[r2SCAN, static, by perturbation theory] CaLaO(BO3) (R3, #146): powder-averaged static d = 2.75 pm/V, largest static d for like polarisations = 4.01 pm/V
[DFT (r2SCAN)] KZnScTe3 (Cmcm, #63) (remark: without LO-TO splitting): highest zone-center phonon = 236 cm-1
[hybrid DFT (HSE06)] NaPb2IO6 (Fm-3m, #225): theoretical band gap = 4.28 eV
[r2SCAN+rVV10] CeCd(PO4)2 (I-4m2, #119): formation energy = -2.69 eV/atom